Computed values

* single Nb atom on unsupported 1H-phase WSe2 monolayer with one substitutional O at an upper-face Se site, where the adatom comes to rest from above, 2D periodic sheet model with 81 atoms: HSE06+rVV10 on r2SCAN+rVV10 geometries top filled electronic level, measured from the vacuum level on the side where the atom sits -4.13 eV, energy of the lowest unoccupied state referenced to the atom-side vacuum level -3.44 eV
* one Pb atom on free-standing monolayer 1T-SnS2 with two S vacancies, one in each face and as close as they can be, where it lands, in a periodic sheet of 46 atoms: r2SCAN+rVV10 top filled electronic level, measured from the vacuum level on the side where the atom sits -5.65 eV, energy of the lowest unoccupied state referenced to the atom-side vacuum level -4.65 eV
* Cr adatom on monolayer 1H-MoS2 (free-standing, one S vacancy in the upper face) under 6% biaxial tension, where the adatom comes to rest from above, 2D periodic sheet model with 80 atoms: r2SCAN+rVV10 top filled electronic level, measured from the vacuum level on the side where the atom sits -5.61 eV, energy of the lowest unoccupied state referenced to the atom-side vacuum level -5.44 eV
* single Ga atom on unsupported 1H-phase MoSe2 monolayer with one substitutional O at an upper-face Se site, where the adatom comes to rest from above, 2D periodic sheet model with 81 atoms: r2SCAN+rVV10 (remark: the spin state depends on the k-mesh) top filled electronic level, measured from the vacuum level on the side where the atom sits -4.06 eV, energy of the lowest unoccupied state referenced to the atom-side vacuum level -3.96 eV
* single Ga atom on unsupported 1H-phase WSe2 monolayer with one substitutional O at an upper-face Se site, where the adatom comes to rest from above, 2D periodic sheet model with 81 atoms: HSE06+rVV10 on r2SCAN+rVV10 geometries (remark: the spin state depends on the k-mesh) top filled electronic level, measured from the vacuum level on the side where the atom sits -3.71 eV, energy of the lowest unoccupied state referenced to the atom-side vacuum level -3.43 eV
* one Hf atom on free-standing monolayer 1H-MoSe2 with a vacancy of one Mo and all its six Se neighbours, where it lands, in a periodic sheet of 74 atoms: HSE06+rVV10 on r2SCAN+rVV10 geometries top filled electronic level, measured from the vacuum level on the side where the atom sits -5.63 eV, energy of the lowest unoccupied state referenced to the atom-side vacuum level -5.24 eV
* one Sc atom on free-standing monolayer 1T-PtSe2 with one Pt vacancy, where it lands from above, in a periodic sheet of 47 atoms: HSE06+rVV10 on r2SCAN+rVV10 geometries top filled electronic level, measured from the vacuum level on the side where the atom sits -5.93 eV, energy of the lowest unoccupied state referenced to the atom-side vacuum level -5.62 eV
* one Mg adatom on free-standing monolayer 1T-PtSe2 with one Pt vacancy, where the adatom comes to rest from above, 2D periodic sheet model with 47 atoms: r2SCAN+rVV10 (remark: the spin state depends on the k-mesh) top filled electronic level, measured from the vacuum level on the side where the atom sits -4.64 eV, energy of the lowest unoccupied state referenced to the atom-side vacuum level -4.23 eV
* single Sr atom on unsupported 1H-phase MoTe2 monolayer with one substitutional O at an upper-face Te site, where the adatom comes to rest from above, 2D periodic sheet model with 63 atoms: HSE06+rVV10 on r2SCAN+rVV10 geometries top filled electronic level, measured from the vacuum level on the side where the atom sits -4.11 eV, energy of the lowest unoccupied state referenced to the atom-side vacuum level -3.18 eV
* Y adatom on a free-standing 1T-PtS2 monolayer with a nearest-neighbour S divacancy across the layer, one vacancy in the top and one in the bottom face, adatom binding site, substrate supercell of 46 atoms: r2SCAN+rVV10 top filled electronic level, measured from the vacuum level on the side where the atom sits -5.33 eV, energy of the lowest unoccupied state referenced to the atom-side vacuum level -4.82 eV
* single Cd atom on freestanding monolayer 1H-WS2 with one W and three adjacent S atoms removed from the upper face, where the adatom comes to rest from above, 2D periodic sheet model with 77 atoms: HSE06+rVV10 on r2SCAN+rVV10 geometries top filled electronic level, measured from the vacuum level on the side where the atom sits -5.78 eV, energy of the lowest unoccupied state referenced to the atom-side vacuum level -4.77 eV